gaseous HfCl3(hmds)⁺, doublet, cation of: (bis(trimethylsilyl)amido)trichlorohafnium by ωB97X-D3(BJ) → centre-to-ligand Hf–Cl distance 2.299 Å, d(Hf–N) 2.151 Å, minimum Cl-Hf-Cl angle 107 °, θ_max(Cl–Hf–Cl) 118 °, smallest chlorine–hafnium–nitrogen angle 106 °, largest Cl–Hf–N bond angle 110 °